Q: What does DFT-r2SCAN give for GaIn2N3 (space group Imm2, No. 44)?
A: The cell volume per atom is 14.1 Å³ per atom.